MgPtO2 (Cmmm) by DFT-r2SCAN → L* (CIELAB colour) 76, a* coordinate in CIELAB color space 4, b* 15, CIELAB chroma C* 16
Mg5RhAg (P4/mmm) by DFT-r2SCAN → L* (CIELAB colour) 84, a* coordinate in CIELAB color space 7, b* 1, CIELAB chroma C* 7
intermetallic PdPtCu (I4mm, tetragonal) by DFT-r2SCAN → L* (CIELAB colour) 86, a* coordinate in CIELAB color space 0.00, b* 5, CIELAB chroma C* 5
SrLa2Au (P4mm) by DFT-r2SCAN → L* (CIELAB colour) 83, a* coordinate in CIELAB color space -1, b* 5, CIELAB chroma C* 5
intermetallic Mg₃Ni₂Zn (Fd3̄m, cubic) by DFT-r2SCAN → L* (CIELAB colour) 84, a* coordinate in CIELAB color space 2, b* 3, CIELAB chroma C* 4
intermetallic Sr₂PtCu₃ (Pmm2, orthorhombic) by DFT-r2SCAN → L* (CIELAB colour) 73, a* coordinate in CIELAB color space 1, b* -1, CIELAB chroma C* 2
yttrium gallium telluride Y₁₀Ga₃Te₃ (P6̄2m, hexagonal) by DFT-r2SCAN → L* (CIELAB colour) 75, a* coordinate in CIELAB color space -4, b* 6, CIELAB chroma C* 8
AuSnGeAs (R3m) by r2SCAN+rVV10 → L* (CIELAB colour) 72, a* coordinate in CIELAB color space -4, b* 4, CIELAB chroma C* 6
As1 C1 Hf1 Nb1 (P3̄m1, trigonal) by DFT-r2SCAN → L* (CIELAB colour) 75, a* coordinate in CIELAB color space 4, b* 3, CIELAB chroma C* 5
magnesium palladium arsenide MgPd₅As₂ (C2/m, monoclinic) by DFT-r2SCAN → L* (CIELAB colour) 78, a* coordinate in CIELAB color space 1, b* 5, CIELAB chroma C* 5
rubidium magnesium thallium antimonide Rb₂MgTlSb₂ (Ibam, orthorhombic) by r2SCAN+rVV10 → L* (CIELAB colour) 66, a* coordinate in CIELAB color space -2, b* -1, CIELAB chroma C* 2
magnesium cobalt phosphide MgCoP (P4/nmm, tetragonal) by DFT-r2SCAN → L* (CIELAB colour) 66, a* coordinate in CIELAB color space 4, b* -4, CIELAB chroma C* 6